Calculations on an Al atom occupying a Zn lattice site in Cd2SSe2Zn in P3m1 (1 in 4) with PET-OMAD-S (machine-learned potential) yield a substitution energy E_sub of 0.04 eV.
With MS-PBEl, we obtain for Cl2HfTe2 in C2/m (remark: doubtful: it includes the strain energy of another functional's geometry) a formation enthalpy of -1.04 eV/atom.
Calculations on EuOF in R-3m with r2SCAN yield a maximum local spin moment of 5.878 Bohr magnetons.
Calculations on S2Se2Zr5 in C2/m with SOGGA11 (remark: doubtful: it includes the strain energy of another functional's geometry) yield a formation enthalpy of -1.34 eV/atom.
Calculations on a two-dimensional (2D) nanosheet of ClSbSe in P21/m (3 layers) with HSE12s yield a computed min. direct gap of 1.686 eV.
With r2SCAN, we obtain for the (010) surface of AsCsH2 in Cm (5.9 Å film) an E_surf of 0.17 J/m2.
With LDA, we obtain for the (100) surface of AuAg4Al in Cmmm (7.8 Å film) (remark: doubtful: it includes the strain energy of another functional's geometry) an E_surf of 1.38 J/m2.
With LDA, we obtain for a neutral As vacancy (site 2 of 2) in In4NAs3 in Amm2 (32-atom cell) an electronic density of states near the Fermi level (within about 0.4 eV) of 0.141 states/eV per atom.
Calculations on the (100) surface of Al2AsCuSe2 in I-4m2 (9.9 Å film) with SCAN yield an electron work function of 4.58 eV.
Calculations on a neutral Pd vacancy (14-fold site) in Ga4Pd8Y in C2/m (26-atom cell) with r2SCAN yield an electronic density of states near the Fermi level (within about 0.4 eV) of 0.397 states/eV per atom.
With PBEsol, we obtain for a (100)-oriented slab of Ca2SrZn2 (about 9 Å thick (on the ordered crystal's own axes), with Ba for the outermost Ca) a mean distance to the closest neighbouring atom of 2.957 Å, a thickness excluding van der Waals radii of 7.462 Å and a distance from a substituent to the closest unsubstituted atom of the slab of 3.262 Å.
Calculations on the (010) surface of F5Rb2Ti in Immm (12.6 Å film) with PBEsol yield an electron work function of 2.97 eV.